RhAg$_2$F$_8$ in No. 12 by DFT-PBEsol → wavenumber of the lowest-lying optical phonon at the Brillouin zone centre (negative if imaginary) 23.68 cm⁻¹
Hf$_5$MnRh$_4$ in No. 123 by DFT-r2SCAN → wavenumber of the lowest-lying optical phonon at the Brillouin zone centre (negative if imaginary) 38.30 cm⁻¹
V11Mo in Immm by DFT-PBEsol → wavenumber of the lowest-lying optical phonon at the Brillouin zone centre (negative if imaginary) 145.3 cm⁻¹
Cu$_2$TiTe$_3$ in No. 11 by rVV10 → wavenumber of the lowest-lying optical phonon at the Brillouin zone centre (negative if imaginary) 44.03 cm⁻¹
RhPt$_8$Pd$_2$ in No. 12 by PET-OMAD-S (machine-learned potential) → wavenumber of the lowest-lying optical phonon at the Brillouin zone centre (negative if imaginary) 83.89 cm⁻¹
Pd$_3$AsSe in No. 12 by DFT-r2SCAN → wavenumber of the lowest-lying optical phonon at the Brillouin zone centre (negative if imaginary) 42.02 cm⁻¹
CuHg$_2$InSe$_4$ in No. 8 by DFT-PBEsol → wavenumber of the lowest-lying optical phonon at the Brillouin zone centre (negative if imaginary) 21.19 cm⁻¹
Ba$_4$Mg$_5$La in No. 123 by DFT-PBEsol → wavenumber of the lowest-lying optical phonon at the Brillouin zone centre (negative if imaginary) 35.27 cm⁻¹
Pd$_3$Ni$_4$ in No. 160 by MEAM (force field) → wavenumber of the lowest-lying optical phonon at the Brillouin zone centre (negative if imaginary) 50.52 cm⁻¹
Ru$_3$RhAl$_4$ in No. 123 by DFT-PBEsol → wavenumber of the lowest-lying optical phonon at the Brillouin zone centre (negative if imaginary) 102.0 cm⁻¹
Zn$_2$VO$_4$ in No. 12 by PET-OMat-S (machine-learned potential) → wavenumber of the lowest-lying optical phonon at the Brillouin zone centre (negative if imaginary) 78.83 cm⁻¹
Ta$_2$Ni$_3$Zn in No. 194 by DFT-PBEsol → wavenumber of the lowest-lying optical phonon at the Brillouin zone centre (negative if imaginary) 58.84 cm⁻¹
FrGaSSe in P-1 by DFT-PBEsol → wavenumber of the lowest-lying optical phonon at the Brillouin zone centre (negative if imaginary) 24.79 cm⁻¹, relative permittivity ε$_r$ (electronic contribution, averaged over directions) 4.401, static refractive index n(0) averaged over directions 2.098
IrPTe in Pmn21 by SevenNet-l3i5 (machine-learned potential) → wavenumber of the lowest-lying optical phonon at the Brillouin zone centre (negative if imaginary) 78.35 cm⁻¹
ordered Sn$_{0.625}$Ge$_{0.375}$O in No. 25 by rev-vdW-DF2 → wavenumber of the lowest-lying optical phonon at the Brillouin zone centre (negative if imaginary) 49.52 cm⁻¹
Sc$_2$Fe$_3$Al in No. 194 by DFT-PBEsol → wavenumber of the lowest-lying optical phonon at the Brillouin zone centre (negative if imaginary) 111.3 cm⁻¹